Simulation summary

| Crystal | Case | Theory | Electron affinity χ [eV] |
|---|---|---|---|
| BSb | free-standing 2D crystal, in-plane εxx = εyy = +1.2% | HSE06 | 4.2 |
| ZrNBr | free-standing 2D crystal, in-plane εxx = εyy = -1% | RPBE | 4.6 |